Simulation summary

Compound & System & Functional & Remark & log10 of the fractional coverage of physisorbed or chemisorbed intact molecules in equilibrium with the gas at 250 °C, not counting reactions \\
\hline
bare TiN(100) surface & tricarbonyl(trimethylenemethane)ruthenium adsorbed on a full inhibitor layer of p-toluidine (bound by toluidine → C7H8N* + ½ H2; 5.6 per nm²), less one molecule per cell,, lateral cell area 1.78 nm², under 10 Pa of gas & transition-state theory on optB88-vdW//r2SCAN+rVV10 & not checked against measurements; its electronic state is in doubt; with estimated vibrations & -8.5 \\